crystal  case  theory  remark  result
NiSi(111) slab with one Al atom substituted at the Ni site 4.0 Å below its Ni/Si-terminated surface  c > a > b cell setting  BEEF-vdW on rescaled rev-vdW-DF2 geometries  the same calculation in rev-vdW-DF2 missed its lab check on pure metals  formation energy of substitutional Al on the Ni site, referenced to solid Al and ferromagnetic solid Ni 1.78 eV
platinum substituted for one aluminum atom 2.7 Å beneath the aluminum-terminated (110) surface of gamma TiAl  (hkl) based on the 4-atom cell  RPBE on rescaled rev-vdW-DF2 geometries  the same calculation in rev-vdW-DF2 missed its lab check on pure metals  E_f(Pt_Al) with respect to solid Pt and Al -1.25 eV; impurity segregation energy, E(this site) − E(same site type 5.5 Å deep) -0.09 eV
Ir(111) with one top-layer Ir atom replaced by W  -  rev-vdW-DF2  this method missed its lab check on pure metals  E_f(W_Ir) with respect to solid W and Ir -0.79 eV; impurity segregation energy, E(this site) − E(same site type 4.4 Å deep) 0.48 eV
Cl-doped Ru(10-11) (one substitutional dopant, site 4.4 Å below the surface)  -  rev-vdW-DF2  this method missed its lab check on pure metals  substitution energy ΔE_sub (Cl source: HCl gas minus 0.5 H2, Ru sink: solid Ru) 4.31 eV
Ga-doped Pt(111) (one substitutional dopant, site 2.3 Å below the surface)  -  RPBE on rescaled rev-vdW-DF2 geometries  the same calculation in rev-vdW-DF2 missed its lab check on pure metals  ΔE for host + GaH3(g) → host with Ga in place of one Pt + 3/2 H2(g) + Pt(s) -2.99 eV; impurity segregation energy, E(this site) − E(same site type 4.6 Å deep) -0.12 eV
Zn on Ta's site in amorphous Ta36Si14N50  mean over sites  PBEsol on r²SCAN geometries  not checked against measurements; a learned potential made the glass; only 1 site gave a value  substitution energy relative to bulk Zn and bulk Ta 1.77 eV
substitutional O at a top-layer Al site of the Al/Ir-terminated IrAl(110) surface  oxygen relaxes away from the ideal site  BEEF-vdW on rescaled rev-vdW-DF2 geometries  the same calculation in rev-vdW-DF2 missed its lab check on pure metals  substitutional formation energy E_f (μ_O from gaseous H2O minus H2, μ_Al from bulk solid Al) 3.22 eV
substitutional Ag at the Ni site 2.1 Å below the Al/Ni-terminated NiAl(110) surface  -  r²SCAN+rVV10 on rescaled rev-vdW-DF2 geometries  the same calculation in rev-vdW-DF2 missed its lab check on pure metals  formation energy of substitutional Ag on the Ni site, referenced to solid Ag and ferromagnetic solid Ni 1.67 eV; impurity segregation energy, E(this site) − E(same site type 4.2 Å deep) -0.19 eV
Al in place of one Si atom 1.4 Å below the Si-terminated NiSi2(111) surface  -  BEEF-vdW on rescaled rev-vdW-DF2 geometries  the same calculation in rev-vdW-DF2 missed its lab check on pure metals  E_f(Al_Si) with respect to solid Al and Si -0.50 eV; impurity segregation energy, E(this site) − E(same site type 4.6 Å deep) 0.28 eV
Ag-doped Rh(100) (one substitutional dopant, site 3.7 Å below the surface)  -  BEEF-vdW on rescaled rev-vdW-DF2 geometries  the same calculation in rev-vdW-DF2 missed its lab check on pure metals  E_f(Ag_Rh) with respect to solid Ag and Rh 1.09 eV
Ni in place of one Co atom in the top plane of the ferromagnetic Co(0001) surface  -  rev-vdW-DF2  this method missed its lab check on pure metals  substitution energy (Ni taken from ferromagnetic solid Ni, Co returned to ferromagnetic solid Co) -0.14 eV; impurity segregation energy, E(this site) − E(same site type 4.0 Å deep) -0.09 eV
one Mo atom filling a single Si vacancy 5.4 Å beneath the Sc-terminated (010) facet of ScSi  axes c < a < b  BEEF-vdW on rescaled rev-vdW-DF2 geometries  the same calculation in rev-vdW-DF2 missed its lab check on pure metals  E_f(Mo_Si) with respect to solid Mo and Si 3.17 eV